Computed values

Within r²SCAN on r²SCAN+rVV10 geometries, a C atom (in C5H5N; bonded to H and 2 C; one of 3 alike) of reacted pyridine (inserted into a surface Si-Si bond) on F-terminated Si(100)-(2×1) (one F per dimer atom) (surface concentration Γ = 0.85 nm⁻²) (remark: other products may be lower) is found to have a C Bader charge (ground state) of -0.07 e, a Bader charge on core-ionised C, counting the hole's positive charge of -1.22 e, an extra electrons in the adsorbate's Bader volumes with the core hole relative to the ground state (overestimate of charge transfer) of 0.30 and a range (max − min) of C 1s shifts over like atoms in the initial-state approximation of 0.22 eV.
The 17 O atoms (those within 4 Å of the defect) at an O vacancy holding two H (charge 0; as two H on metals; the missing O was bonded to 2 In and 2 Zn; nearest metals Zn at 1.8 Å, Zn at 2.0 Å, In at 2.2 Å, Ga at 3.4 Å and Ga at 3.5 Å) in amorphous InGaZnO4 (cooled at 270 K/ps) was studied in r²SCAN (remark: not checked against measurements; a learned potential made the glass; includes a lasting rearrangement of the glass), where its average defect-induced change in the initial-state O 1s binding energy of the same atoms equals -0.14 eV.
CsCl-type LaTl [Pm-3m] (r2SCAN structure) was studied in GGA-PBEsol, where its resistivity–mean free path product, constant-λ approximation equals 22.2 ×10⁻¹⁶ Ω m².
MoCl5 adsorbed on a full inhibitor layer of (dimethylamino)trimethylsilane (bound by SiMe3(NMe2) + H* → SiC3H9* + C2H7N; 2.5 per nm²), less one molecule per cell, on OH-terminated amorphous HfO2 (6.7 OH nm⁻²) (1.19 nm² slab cell, gas phase at 10 Pa) was studied in transition-state theory on rev-vdW-DF2//r²SCAN+rVV10 (remark: not checked against measurements; one patch of a glass that a learned potential made; with estimated vibrations), where its log10 θ_mol,eq (fractional, non-reactive) at 400 °C equals -1.8.
a free-standing (110) film of 10 cation layers cut from rock salt (Fm-3m) MgO (2×2 cell, with 3 H2O taken up on each face per 50 Å² cell) was studied in r²SCAN+rVV10 (remark: not checked against measurements; sensitive to the arrangement of H), where its average bond length of OH bonded to 4 cations on the surface with the lower vacuum level equals 2.09 angstrom and its average Bader charge of OH bridging 4 cations on the termination with the lower vacuum level equals -0.86 e.
one adsorbed Ti atom on an Mo(100) substrate was studied in transition-state theory on RPBE with PBEsol's prefactor (remark: the same calculation in r2SCAN+rVV10 missed its lab check on barriers), where its single-path hopping rate in the most favourable direction at 25 °C equals 0.15 s⁻¹, its single-path hopping rate in the most favourable direction at 100 °C equals 79 s⁻¹, its single-path hopping rate in the most favourable direction at 250 °C equals 98000 s⁻¹ and its single-path hopping rate in the most favourable direction at 400 °C equals 5.1e+06 s⁻¹.
Within ωB97M-V//ωB97X-D3(BJ), electron-impact cracking of AlBr3(C2H4) gas to AlBr2(C2H4)⁺ + Br + 2e⁻ (remark: not checked against measurements) is found to have a 0 K thermochemical limit for the reaction of 10.66 eV.
Within transition-state theory on optB88-vdW//r²SCAN+rVV10, (1-ethyl-1,4-cyclohexadiene)(ethylbenzene)ruthenium adsorbed on a full inhibitor layer of bis(dimethylamino)dimethylsilane (bound by SiMe2(NMe2)2 → SiC6H17N2* + ½ H2; 1.9 per nm²) on clean ruthenium (0001) surface (1.57 nm² slab cell, gas phase at 10 Pa) (remark: not checked against measurements; with estimated vibrations) is found to have a log10 θ_mol,eq (fractional, non-reactive) at 250 °C of -6.6.